Relaxed structures from a DFT study of SiH2I adsorbed on Ru/Si-terminated CsCl-type RuSi(110) precovered with 5.1 I per nm²

They can include metastable forms and reference structures, such as a clean host or a free molecule. Learned potentials proposed many of the starting structures, and made any amorphous part.

A slab (H2I6Ru32Si33), relaxed in rev-vdW-DF2 with the first 32 atoms held:
73
Lattice="10.1525 0 0 -3.3842 9.5719 0 0 0 22.5" pbc="T T F"
Ru 0.846 1.196 6
Si 3.384 1.196 6
Ru 5.922 1.196 6
Si 8.46 1.196 6
Si 0 3.59 6
Ru 2.538 3.59 6
Si 5.076 3.59 6
Ru 7.614 3.59 6
Ru -0.846 5.982 6
Si 1.692 5.982 6
Ru 4.23 5.982 6
Si 6.768 5.982 6
Si -1.692 8.375 6
Ru 0.846 8.375 6
Si 3.384 8.375 6
Ru 5.922 8.375 6
Si 0 0 8.072
Ru 2.538 0 8.072
Si 5.076 0 8.072
Ru 7.614 0 8.072
Ru -0.846 2.393 8.072
Si 1.692 2.393 8.072
Ru 4.23 2.393 8.072
Si 6.768 2.393 8.072
Si -1.692 4.786 8.072
Ru 0.846 4.786 8.072
Si 3.384 4.786 8.072
Ru 5.922 4.786 8.072
Ru -2.538 7.179 8.072
Si 0 7.179 8.072
Ru 2.538 7.179 8.072
Si 5.076 7.179 8.072
Ru 0.812 1.229 10.125
Ru 5.92 1.192 10.114
Ru 7.615 3.59 10.139
Ru -0.814 5.954 10.131
Si 1.716 5.99 10.116
Ru 4.253 5.959 10.116
Si -1.691 8.394 10.146
Ru 0.857 8.361 10.09
Ru 5.912 8.372 10.087
Si 3.402 1.19 10.191
Si 8.43 1.168 10.162
Si 0.006 3.594 10.199
Ru 2.528 3.592 10.152
Si 5.085 3.58 10.216
Si 6.761 5.991 10.186
Si 3.372 8.36 10.183
Ru 2.477 7.085 12.141
Ru -2.539 7.261 12.114
Ru -0.869 9.558 12.121
Si 10.119 0.034 12.188
Si 1.711 2.366 12.23
Ru 4.206 2.381 12.199
Si 6.744 2.382 12.195
Ru 9.251 2.374 12.25
Si 3.442 4.742 12.212
Ru 5.944 4.825 12.237
Si 8.428 4.858 12.163
Si -0.001 7.193 12.189
Ru 4.191 9.522 12.16
Si 5.09 7.198 12.252
Ru 0.783 4.741 12.352
Si 1.687 9.547 12.382
H 8.919 2.283 13.93
Si -0.199 3.605 14.266
I 2.155 5.858 14.604
I -1.355 8.033 14.561
I 4.721 1.407 14.754
I 4.728 8.978 14.832
I 6.068 4.962 14.941
H -1.12 4.432 15.098
I 1.102 2.369 15.992

A slab (H2I6Ru32Si33), relaxed in rev-vdW-DF2 with the first 32 atoms held:
73
Lattice="10.1525 0 0 -3.3842 9.5719 0 0 0 22.5" pbc="T T F"
Ru 0.846 1.196 6
Si 3.384 1.196 6
Ru 5.922 1.196 6
Si 8.46 1.196 6
Si 0 3.59 6
Ru 2.538 3.59 6
Si 5.076 3.59 6
Ru 7.614 3.59 6
Ru -0.846 5.982 6
Si 1.692 5.982 6
Ru 4.23 5.982 6
Si 6.768 5.982 6
Si -1.692 8.375 6
Ru 0.846 8.375 6
Si 3.384 8.375 6
Ru 5.922 8.375 6
Si 0 0 8.072
Ru 2.538 0 8.072
Si 5.076 0 8.072
Ru 7.614 0 8.072
Ru -0.846 2.393 8.072
Si 1.692 2.393 8.072
Ru 4.23 2.393 8.072
Si 6.768 2.393 8.072
Si -1.692 4.786 8.072
Ru 0.846 4.786 8.072
Si 3.384 4.786 8.072
Ru 5.922 4.786 8.072
Ru -2.538 7.179 8.072
Si 0 7.179 8.072
Ru 2.538 7.179 8.072
Si 5.076 7.179 8.072
Ru 0.827 1.216 10.145
Ru 5.917 1.191 10.122
Ru 7.638 3.569 10.111
Ru -0.807 5.96 10.131
Si 1.699 5.993 10.115
Ru 4.228 5.976 10.096
Si 6.766 5.996 10.14
Ru 0.831 8.377 10.11
Ru 5.893 8.399 10.103
Si 3.384 1.189 10.223
Si 8.433 1.171 10.169
Si 0.019 3.589 10.195
Ru 2.541 3.58 10.165
Si 5.095 3.58 10.183
Si -1.689 8.396 10.185
Si 3.361 8.366 10.178
Si -1.693 4.823 12.125
Ru 5.976 4.84 12.127
Ru 2.444 7.086 12.127
Ru 7.587 7.174 12.101
Si -0.005 0.02 12.217
Ru 2.499 0.004 12.203
Ru 4.298 2.406 12.229
Si 6.771 2.429 12.225
Ru 9.244 2.371 12.249
Si 3.471 4.752 12.184
Si 5.023 7.204 12.183
Si 1.68 9.533 12.192
Ru 4.191 9.531 12.212
Si 1.737 2.356 12.257
Si -0.063 7.193 12.341
Ru 0.822 4.714 12.371
H 8.991 2.214 13.934
Si -0.24 3.616 14.265
I 2.263 5.806 14.573
I 6.353 6.256 14.564
I -0.485 8.622 14.789
I 4.786 2.521 14.881
I 4.123 9.486 14.913
H -1.215 4.433 15.05
I 1.015 2.425 16.052

A slab (H2I6Ru32Si33), relaxed in rev-vdW-DF2 with the first 32 atoms held:
73
Lattice="10.1525 0 0 -3.3842 9.5719 0 0 0 22.5" pbc="T T F"
Ru 0.846 1.196 6
Si 3.384 1.196 6
Ru 5.922 1.196 6
Si 8.46 1.196 6
Si 0 3.59 6
Ru 2.538 3.59 6
Si 5.076 3.59 6
Ru 7.614 3.59 6
Ru -0.846 5.982 6
Si 1.692 5.982 6
Ru 4.23 5.982 6
Si 6.768 5.982 6
Si -1.692 8.375 6
Ru 0.846 8.375 6
Si 3.384 8.375 6
Ru 5.922 8.375 6
Si 0 0 8.072
Ru 2.538 0 8.072
Si 5.076 0 8.072
Ru 7.614 0 8.072
Ru -0.846 2.393 8.072
Si 1.692 2.393 8.072
Ru 4.23 2.393 8.072
Si 6.768 2.393 8.072
Si -1.692 4.786 8.072
Ru 0.846 4.786 8.072
Si 3.384 4.786 8.072
Ru 5.922 4.786 8.072
Ru -2.538 7.179 8.072
Si 0 7.179 8.072
Ru 2.538 7.179 8.072
Si 5.076 7.179 8.072
Ru 0.813 1.217 10.115
Si 3.388 1.198 10.147
Ru 5.956 1.172 10.106
Ru 2.501 3.616 10.135
Ru 7.631 3.583 10.134
Si 1.704 5.994 10.115
Ru 4.239 5.968 10.109
Ru 0.844 8.375 10.105
Ru 5.926 8.367 10.123
Si 8.449 1.165 10.168
Si -0.002 3.604 10.191
Si 5.085 3.593 10.182
Ru -0.85 5.984 10.158
Si 6.757 5.986 10.215
Si 3.39 8.35 10.18
Si -1.709 8.396 10.188
Ru 2.547 0.077 12.133
Ru 4.223 2.364 12.099
Ru 2.495 7.058 12.128
Si 0.043 0.031 12.234
Ru 9.295 2.35 12.239
Si 1.705 2.41 12.18
Si 6.777 2.38 12.193
Ru 5.935 4.739 12.196
Si 8.403 4.83 12.192
Si 5.054 7.147 12.198
Ru -2.546 7.231 12.233
Si -0.057 7.255 12.173
Si 1.762 9.52 12.21
Ru 4.233 9.519 12.21
Si 3.417 4.726 12.329
Ru 0.794 4.744 12.368
H 9.05 2.208 13.937
Si -0.259 3.647 14.258
I 3.906 0.722 14.514
I 1.364 6.447 14.578
I 4.938 4.693 14.792
I -2.504 7.494 14.915
I 4.287 9.418 14.919
H -1.316 4.422 14.981
I 1.059 2.692 16.137

A slab (H2I6Ru32Si33), relaxed in rev-vdW-DF2 with the first 32 atoms held:
73
Lattice="10.1525 0 0 -3.3842 9.5719 0 0 0 22.5" pbc="T T F"
Ru 0.846 1.196 6
Si 3.384 1.196 6
Ru 5.922 1.196 6
Si 8.46 1.196 6
Si 0 3.59 6
Ru 2.538 3.59 6
Si 5.076 3.59 6
Ru 7.614 3.59 6
Ru -0.846 5.982 6
Si 1.692 5.982 6
Ru 4.23 5.982 6
Si 6.768 5.982 6
Si -1.692 8.375 6
Ru 0.846 8.375 6
Si 3.384 8.375 6
Ru 5.922 8.375 6
Si 0 0 8.072
Ru 2.538 0 8.072
Si 5.076 0 8.072
Ru 7.614 0 8.072
Ru -0.846 2.393 8.072
Si 1.692 2.393 8.072
Ru 4.23 2.393 8.072
Si 6.768 2.393 8.072
Si -1.692 4.786 8.072
Ru 0.846 4.786 8.072
Si 3.384 4.786 8.072
Ru 5.922 4.786 8.072
Ru -2.538 7.179 8.072
Si 0 7.179 8.072
Ru 2.538 7.179 8.072
Si 5.076 7.179 8.072
Ru 0.843 1.206 10.121
Ru 5.94 1.177 10.102
Ru 2.526 3.6 10.085
Si 5.079 3.584 10.15
Ru 7.623 3.593 10.095
Ru -0.871 6.007 10.114
Ru 4.233 5.997 10.082
Ru 0.832 8.396 10.112
Ru 5.943 8.37 10.121
Si 3.373 1.198 10.2
Si 8.477 1.205 10.194
Si -0.002 3.595 10.201
Si 1.674 5.987 10.163
Si 6.774 5.983 10.198
Si -1.693 8.391 10.226
Si 3.375 8.367 10.192
Ru 4.271 2.415 12.12
Ru 5.915 4.734 12.12
Ru 2.535 7.12 12.137
Ru 2.58 0.021 12.203
Si 6.788 2.327 12.187
Ru -0.829 2.408 12.174
Ru 0.868 4.821 12.151
Si 3.374 4.781 12.169
Si -0.034 7.226 12.228
Si 5.058 7.159 12.202
Ru 7.593 7.159 12.241
Ru 4.238 9.526 12.213
Si 6.759 9.571 12.225
Si 5.107 0.002 12.278
Si 8.442 4.761 12.315
Si 1.689 2.415 12.374
I 4.703 3.975 14.542
I 1.303 6.304 14.557
Si 4.356 9.139 14.625
I 2.038 1.01 14.755
I 8.824 3.248 14.782
I 7.481 7.027 14.925
H 4.353 7.702 15.045
H 8.894 0.228 15.309
I 5.757 0.377 15.961

A slab (H2I6Ru32Si33), relaxed in rev-vdW-DF2 with the first 32 atoms held:
73
Lattice="10.1525 0 0 -3.3842 9.5719 0 0 0 22.5" pbc="T T F"
Ru 0.846 1.196 6
Si 3.384 1.196 6
Ru 5.922 1.196 6
Si 8.46 1.196 6
Si 0 3.59 6
Ru 2.538 3.59 6
Si 5.076 3.59 6
Ru 7.614 3.59 6
Ru -0.846 5.982 6
Si 1.692 5.982 6
Ru 4.23 5.982 6
Si 6.768 5.982 6
Si -1.692 8.375 6
Ru 0.846 8.375 6
Si 3.384 8.375 6
Ru 5.922 8.375 6
Si 0 0 8.072
Ru 2.538 0 8.072
Si 5.076 0 8.072
Ru 7.614 0 8.072
Ru -0.846 2.393 8.072
Si 1.692 2.393 8.072
Ru 4.23 2.393 8.072
Si 6.768 2.393 8.072
Si -1.692 4.786 8.072
Ru 0.846 4.786 8.072
Si 3.384 4.786 8.072
Ru 5.922 4.786 8.072
Ru -2.538 7.179 8.072
Si 0 7.179 8.072
Ru 2.538 7.179 8.072
Si 5.076 7.179 8.072
Ru 0.816 1.225 10.126
Ru 5.918 1.196 10.129
Ru 7.635 3.577 10.135
Ru -0.825 5.963 10.133
Si 1.707 5.988 10.103
Ru 4.239 5.971 10.114
Si -1.707 8.404 10.148
Ru 0.846 8.378 10.087
Ru 5.888 8.393 10.104
Si 3.39 1.202 10.192
Si 8.428 1.171 10.171
Si 0.002 3.59 10.198
Ru 2.531 3.591 10.159
Si 5.097 3.593 10.215
Si 6.753 5.998 10.181
Si 3.377 8.357 10.188
Ru 2.482 7.055 12.12
Ru -2.519 7.247 12.119
Si -0.013 7.211 12.15
Ru -0.827 9.534 12.133
Si 10.11 0.011 12.217
Si 1.73 2.362 12.211
Ru 4.252 2.38 12.227
Si 6.788 2.412 12.225
Si 3.44 4.745 12.192
Ru 5.994 4.802 12.187
Si 8.437 4.849 12.173
Si 1.669 9.522 12.208
Ru 4.177 9.515 12.224
Ru 9.297 2.326 12.253
Si 5.063 7.16 12.333
Ru 0.798 4.712 12.364
H 9.04 2.193 13.947
Si -0.328 3.671 14.257
I 1.439 6.37 14.61
I -2.079 8.741 14.555
I 5.482 5.717 14.764
I 4.408 2.052 14.891
H -1.427 4.466 14.892
I 4.062 9.521 14.92
I 0.83 2.789 16.268

A slab (I5Ru32Si32), relaxed in rev-vdW-DF2 with the first 32 atoms held:
69
Lattice="10.1525 0 0 -3.3842 9.5719 0 0 0 22.5" pbc="T T F"
Ru 0.846 1.196 6
Si 3.384 1.196 6
Ru 5.922 1.196 6
Si 8.46 1.196 6
Si 0 3.59 6
Ru 2.538 3.59 6
Si 5.076 3.59 6
Ru 7.614 3.59 6
Ru -0.846 5.982 6
Si 1.692 5.982 6
Ru 4.23 5.982 6
Si 6.768 5.982 6
Si -1.692 8.375 6
Ru 0.846 8.375 6
Si 3.384 8.375 6
Ru 5.922 8.375 6
Si 0 0 8.072
Ru 2.538 0 8.072
Si 5.076 0 8.072
Ru 7.614 0 8.072
Ru -0.846 2.393 8.072
Si 1.692 2.393 8.072
Ru 4.23 2.393 8.072
Si 6.768 2.393 8.072
Si -1.692 4.786 8.072
Ru 0.846 4.786 8.072
Si 3.384 4.786 8.072
Ru 5.922 4.786 8.072
Ru -2.538 7.179 8.072
Si 0 7.179 8.072
Ru 2.538 7.179 8.072
Si 5.076 7.179 8.072
Ru 0.841 1.203 10.099
Ru 5.937 1.187 10.098
Ru 2.523 3.595 10.098
Ru 7.613 3.602 10.115
Ru -0.866 5.992 10.127
Ru 4.236 5.981 10.118
Ru 0.848 8.373 10.104
Ru 5.93 8.365 10.12
Si 3.384 1.198 10.158
Si 8.466 1.198 10.17
Si -0.006 3.602 10.208
Si 5.071 3.597 10.182
Si 1.696 5.981 10.176
Si 6.766 5.979 10.227
Si -1.697 8.379 10.191
Si 3.394 8.366 10.2
Ru 2.555 0.062 12.145
Ru 4.197 2.357 12.121
Ru 7.668 0.049 12.177
Ru 9.292 2.347 12.175
Si 1.651 2.438 12.2
Si 6.731 2.414 12.178
Ru 5.931 4.742 12.198
Si -1.683 4.769 12.246
Ru 0.892 4.829 12.18
Ru 2.522 7.125 12.17
Ru -2.533 7.197 12.227
Si -0.046 7.229 12.195
Si 5.05 7.195 12.239
Si 1.768 9.528 12.203
Si -3.327 9.564 12.189
Si 3.419 4.744 12.272
I 3.794 0.841 14.571
I 8.19 1.351 14.614
I 1.276 6.293 14.575
I 4.992 4.735 14.803
I -2.58 7.581 14.916
